{"formula": "Hf₃Ti₃NiSb₂", "sg": "P6̄2m", "xc": "r2SCAN meta-GGA", "avg. Bader charge (Hf) [e]": 1.01, "avg. Bader charge (Ti) [e]": 1.01, "avg. Bader charge (Ni) [e]": -2.25, "avg. Bader charge (Sb) [e]": -1.91}